Calculated properties

At the RPBE//rev-vdW-DF2 level, the reaction H2* → 2 H* on Al/Cu-terminated η2-CuAl(001) (axes b < c < a) (remark: not checked against measurements) shows a reaction energy (each species adsorbed separately) of -0.26 eV.